First-principles data

rhombohedral gallium indium oxide (GaInO3) [R3c] | PBE | enthalpy of formation: -1.65 eV per atom
triclinic MgH2WO5 [P-1] | PBE | enthalpy of formation: -1.97 eV per atom
monoclinic indium gallium selenide (InGa5Se6) [Cm] | PET-OMat-S+D3(BJ) (machine-learned potential) | enthalpy of formation: -0.54 eV per atom
monoclinic TiSiN2O [P21] | SevenNet-l3i5 (machine-learned potential) | enthalpy of formation: -1.75 eV per atom
orthorhombic Be2Cd2Se3Te [Pmm2] | SevenNet-l3i5 (machine-learned potential) | enthalpy of formation: -0.59 eV per atom
TiSn2S4Se2 [C2/m] | PET-OMat-S (machine-learned potential) (remark: doubtful: it includes the strain energy of another functional's geometry) | enthalpy of formation: -0.58 eV per atom
ScAlN2 [C2/m] | optB88-vdW (remark: doubtful: it includes the strain energy of another functional's geometry) | enthalpy of formation: -1.76 eV per atom
orthorhombic aluminum niobium oxide (AlNbO4) [Cmc21] | WC (remark: doubtful: it includes the strain energy of another functional's geometry) | enthalpy of formation: -2.69 eV per atom
rhombohedral intermetallic TiNbRu4Al2 [R-3m] | PBE | enthalpy of formation: -0.70 eV per atom
monoclinic tantalum zirconium niobium nitride (Ta3ZrNb2N3) [Cm] | PBE (remark: doubtful: it includes the strain energy of another functional's geometry) | enthalpy of formation: -1.00 eV per atom
tetragonal SrCaPbTiO6 [I-4] | RPBE (remark: doubtful: it includes the strain energy of another functional's geometry) | enthalpy of formation: -2.16 eV per atom
In2NAs [P3m1] | PBEsol | enthalpy of formation: 0.14 eV per atom
tetragonal lanthanum palladium germanide (LaPd2Ge2) [I4/mmm] | PBEsol | enthalpy of formation: -0.89 eV per atom
rhombohedral InGaNAs [R3m] | PBE+D3(BJ) (remark: doubtful: it includes the strain energy of another functional's geometry) | enthalpy of formation: 0.20 eV per atom
Fe2P-type Pd2Ge | r2SCAN (remark: doubtful: it includes the strain energy of another functional's geometry) | enthalpy of formation: -0.53 eV per atom
rhombohedral Bi2SSeTe [R3m] | SevenNet-l3i5+D3(BJ) (machine-learned potential) | enthalpy of formation: -0.39 eV per atom
cubic cesium zirconium iodide (Cs2ZrI6) [Fm-3m] | PBEsol | enthalpy of formation: -1.47 eV per atom
orthorhombic Ge7SnSi2 [Imm2] | PET-OMat-S (machine-learned potential) | enthalpy of formation: 0.04 eV per atom
monoclinic Ga4GeS8 [C2/m] | PBE | enthalpy of formation: -0.46 eV per atom
orthorhombic magnesium nickel silver germanide (MgNi2AgGe2) [Pmn21] | PBE | enthalpy of formation: -0.22 eV per atom
PdNiSi2 [P21] | PBE (remark: doubtful: it includes the strain energy of another functional's geometry) | enthalpy of formation: -0.29 eV per atom
ZrTe [P-6m2] | PET-OMAD-S (machine-learned potential) | enthalpy of formation: -0.99 eV per atom
monoclinic GeSi2N4 [Pm] | PW91 (remark: doubtful: it includes the strain energy of another functional's geometry) | enthalpy of formation: -0.69 eV per atom
C40 CrSi2 [P6222] | PBE (remark: doubtful: it includes the strain energy of another functional's geometry) | enthalpy of formation: -0.35 eV per atom; vs experiment: formation enthalpy -19.14 kcal/mol, or -0.2767 eV/atom (298 K)